CH2OH* on CO-precovered Rh(111), 9.9 CO nm⁻², 1.01 nm² cell | rev-vdW-DF2 | nearest surface Rh distance from adsorbate C: 2.18 Å | carbon–hydrogen bond length in the adsorbate: 1.09 Å | carbon–oxygen bond length in the adsorbate: 1.37 Å | oxygen–hydrogen bond length in the adsorbate: 0.99 Å